1. tetragonal strontium titanium oxide, Al atom occupying a Ti lattice site (AlTi), charge 0, spin 1/2, about C1 symmetry, nucleus: Sr with 12 O at 2.65 to 2.86 Å, 2.79 Å from the atom with the most spin, mean of 2 alike: HSE06 (remark: this charge is never the stable one; some of the distortion may be the host's own; the isotropic part lacks core polarization) isotropic ⁸⁷Sr hyperfine coupling a 3.18 MHz, axial ⁸⁷Sr hyperfine coupling b (A∥ = a + 2b) -0.29 MHz